Calculated properties

r2SCAN gives V_Pd× in Fe2PtPdNi8 intermetallic in #123 (48-atom supercell, elemental reference states) a formation energy of 1.1 eV.

LDA gives a (001)-oriented surface of In6GaBi2 intermetallic in #12 (7.9-Å-thick slab) a density of states within about 0.2 eV of the Fermi level of 0.430 states/eV per atom.